Simulation summary

monoclinic AgCuGaF6 (space group C2/c) by hybrid DFT (HSE06) → calculated lowest direct bandgap 3.41 eV
rhombohedral CsAsP2O8 (space group R-3) by hybrid DFT (HSE06) → calculated lowest direct bandgap 5.62 eV, calculated fundamental gap including spin–orbit effects 5.48 eV